CsSn₂Cl₅ in I4/mcm, no. 140 / r2SCAN+rVV10 / theoretical density 3.79 g/cm³ / E_hull (compound itself excluded from the hull) -12 meV atom⁻¹ / cohesive energy per atom 3.33 eV atom⁻¹
BaMgZnP₂ in P3m1, no. 156 / LAK / theoretical density 3.97 g/cm³ / E_hull (compound itself excluded from the hull) 6 meV atom⁻¹
TmMn4Ge in Cmcm / DFT (r2SCAN) / theoretical density 7.57 g/cm³ / E_hull (compound itself excluded from the hull) 34 meV atom⁻¹ / electronic density of states at the Fermi level N(E_F) 0.47 per eV per atom
Li₂Th₂Co₁₅ in R-3m, no. 166 / DFT (r2SCAN) / theoretical density 9.03 g/cm³ / cohesive energy per atom 4.55 eV atom⁻¹ / electronic density of states at the Fermi level N(E_F) 0.923 per eV per atom